compound, symmetry, system, functional, remark, result, observed
MoNbSe4, Pmmn, -, vdW-DF2, doubtful, DOS near E_F (about ±0.4 eV) 0.505 states/eV per atom, -
C5Si4Sn, P3m1, "neutral silicon vacancy defect (Vac_Si) (site 4 of 4), 30-atom cell, from the pure elements", DFT-PBE, -, formation energy E_f 7.27 eV, -
CdO2Zn, P4/mmm, "(110) surface plane, 6.8 Å film", DFT-PBEsol, -, work function Φ 4.72 eV, -
fcc Cu, -, "(111) surface plane, 4.1 Å film", DFT-PBEsol, -, specific surface energy 1.59 J/m2, Cu (Fm-3m): mean surface energy = 1.75 J/m² (in ultra high vacuum or helium)
N2TiW, P-3m1, "(10-10) surface plane, 9.9 Å film", DFT-PBEsol, -, work function Φ 3.91 eV, -
ilmenite NaO3Sb, -, "(10-11) surface plane, 13.5 Å film", DFT (r2SCAN), doubtful: it includes the strain energy of another functional's geometry, specific surface energy 1.14 J/m2, -
CdMg2O5Zn2, Cm, -, MACE-MPA-0 (machine-learned potential), -, formation energy from the elements -1.95 eV per atom, -
Al5GaN6, C2/m, -, PET-OMAD-S (machine-learned potential), -, modulus of rigidity (Hill average) 197.3 GPa; VRH Young's modulus 471.2 GPa; max. Γ phonon freq. (computed cell) 785.8 cm-1; Poisson's ratio from the Hill-averaged bulk and shear moduli 0.194; isotropic aggregate V_P 10.50 km/s; polycrystalline shear wave velocity 6.474 km/s, -
As, Cmce, "Ge substituting for As, 1 in 24", DFT (r2SCAN), -, DOS near E_F (about ±0.4 eV) 0.149 states/eV per atom, -
costibite (CoSSb), -, "gallium-for-cobalt substitution (Ga_Co), 1 in 8", DFT-PBE, doubtful: it includes the strain energy of another functional's geometry, substitution energy E_sub 1.25 eV, -
half-Heusler MgPtSb, -, -, DFT (LDA), -, DOS near E_F (about ±0.2 eV) 0.425 states/eV per atom; average Fermi velocity 7.668 10⁵ m/s, -
O4TiZr, I-4m2, "(100) surface plane, 7.8 Å film", PET-MAD-S 1.6 (machine-learned potential), -, specific surface energy 0.78 J/m2, -
Al2AsP, P-4m2, -, DFT (LDA), doubtful: it includes the strain energy of another functional's geometry, excess enthalpy over a mechanical mixture of F-43m AlAs and F-43m AlP 6.590 meV atom⁻¹, -
Al4CuRu, R-3m, -, DFT (LDA), -, formation energy from the elements -0.27 eV per atom, -
Ge4SiSn, P3m1, "indium-for-tin substitution (In_Sn), 1 in 4", DFT-PBEsol, doubtful, substitution energy E_sub 0.21 eV, -
EuZn2P2, P-3m1, -, DFT (r2SCAN), -, maximum local spin moment 6.750 μ_B, -